First-principles data

The initial uptake of tricarbonyl(trimethylenemethane)ruthenium after the inhibitor 3-hexyne (100 Pa; a layer with a one-molecule gap in each cell wherever it stays) on clean Ru(0001) surface versus an a-HfO$_2$ surface with 6.7 OH groups per nm² (10 Pa precursor partial pressure) was studied in transition-state theory on r2SCAN+rVV10 (no better than guessing on published processes) (remark: this method missed its lab check on sticking probabilities; first steps on ideal surfaces, not a film's selectivity; one patch of a glass that a learned potential made; the limits are for a further step that takes 1 s or no time; this approach missed its lab check on selectivity; uptake on Ru(0001) is rough), where its lower bound on the base-10 logarithm of the uptake rate on Ru(0001) relative to HfO$_2$ at 150 °C equals -2.4, its lower bound on the base-10 logarithm of the uptake rate on Ru(0001) relative to HfO$_2$ at 250 °C equals -1.8, its lower bound on the base-10 logarithm of the uptake rate on Ru(0001) relative to HfO$_2$ at 350 °C equals -1.3, its upper limit of log10 of the uptake rate on Ru(0001) over that on HfO$_2$ at 150 °C equals -0.7, its upper limit of log10 of the uptake rate on Ru(0001) over that on HfO$_2$ at 250 °C equals 1.1 and its upper limit of log10 of the uptake rate on Ru(0001) over that on HfO$_2$ at 350 °C equals 0.9.